{"formula": "reaction CH3C(O)OOH + Si(OH)3(GeH3) → CH3COOH + Si(OH)3(OGeH3) in aqueous solution", "case": "undissociated molecules at 1 mol/L in pure water, no explicit solvent", "xc": "LC-ωPBE-D3(BJ)/SMD//B3LYP-D4", "remark": "checked against only a few measurements", "Gibbs energy of reaction at 25 °C [kJ/mol]": -467.8}
{"formula": "N_O with added H near the a-HfO2/a-InGaZn4O7 interface", "case": "2.7 Å into the amorphous InGaZn4O7 from interface 1", "xc": "r2SCAN", "remark": "one site in one model; includes a wider rearrangement of the stack; the passivant doesn't stay bonded at the defect; not checked against measurements", "passivation reaction energy (negative if exothermic) exchanging atoms with H2 molecules (Fermi level at mid-gap of amorphous InGaZn4O7) [eV]": -1.53}
{"formula": "monoclinic Ga2O3", "case": "point defect As_O, on the O site with 3 Ga neighbours at a mean 1.87 Å, net spin 0 μB at charge +1 and 1 μB at charge 0, in a metastable form at charge 0", "xc": "DD-r²SCAN", "remark": "one charge is never the lowest (negative U)", "mass-weighted displacement ΔQ between the charge states (+1/0) [amu^½ Å]": 3.55, "largest displacement of an atom between the charge states (+1/0) [Å]": 0.47}
{"formula": "bare TiSi2(001) in the C54 phase", "case": "MoO2Cl2 adsorbed, 1.57 nm² cell, gas at 10 Pa", "xc": "transition-state theory on optB88-vdW//r²SCAN+rVV10", "remark": "not checked against measurements; the slab has a lower form", "log10 of the equilibrium fractional coverage by the intact molecule, ignoring reactions (250 °C)": 0.0}
{"formula": "the aqueous cleavage of the Al-O bond of [Al(OH)3-OSi(OH)3]⁻ (a cluster model of a silicate of Al) by water", "case": "3 further explicit waters, in pure water, hydrolysis", "xc": "PBE0-D3(BJ)/SMD//B3LYP-D4", "remark": "this method missed its lab check; the change with temperature is unreliable; the metal has fewer neighbors than in many solids, so may react far more easily than its film; the metal may hold too few waters; ωB97M-V's barriers on metals are below measured ones; forms with a further bridge, which can be much lower, were left out", "log10 of the Eyring rate per bond in s⁻¹ (80 °C, in pure water)": 2.3, "log10 of the Eyring rate per bond in s⁻¹ (160 °C, in pure water)": 2.3}
{"formula": "the reaction CH2CHCCH2* → CH2CHCCH* + H* on Mo(110)", "xc": "harmonic transition-state theory on RPBE//rev-vdW-DF2", "log10 of the forward rate constant in s⁻¹ (200 °C)": 11.0, "log10 of the forward rate constant in s⁻¹ (300 °C)": 11.4, "log10 of the forward rate constant in s⁻¹ (400 °C)": 11.7, "log10 of the backward rate constant in s⁻¹ (300 °C, per site at unit coverages)": 4.5}
{"formula": "C_O substitutional defect near the amorphous SiO2–amorphous InGaZnO4 interface, model 2", "case": "2.0 Å into the amorphous InGaZnO4 from interface 1", "xc": "r2SCAN", "remark": "one site in one model; one charge is only metastable; the glass itself may hold the carrier; a nearby site is lower; a lower state of another sort isn't counted; includes a wider rearrangement of the stack; an unsure charge correction; the same calculation in HSE06 missed its lab check", "transition level above valence band of amorphous InGaZnO4 (+3/+2) [eV]": 1.94}
{"formula": "O vacancy near the interface of amorphous Al2O3 on the (001) surface of bixbyite In2O3", "case": "0.1 Å into the bixbyite In2O3 from interface 2, total charge 0, reaction: the O vacancy + H2 → 2 H on its cations", "xc": "RPBE + transition-state theory with a kT/h prefactor", "remark": "one path at one site in one model; may include a change elsewhere in the stack; more than one step, with one saddle converged; not checked against measurements", "log10 of the zero-point-corrected forward rate per second (at 125 °C)": 6.5, "log10 of the zero-point-corrected forward rate per second (at 400 °C)": 9.4, "log10 of the zero-point-corrected reverse rate per second (at 125 °C)": -3.5, "log10 of the zero-point-corrected reverse rate per second (at 400 °C)": 3.5}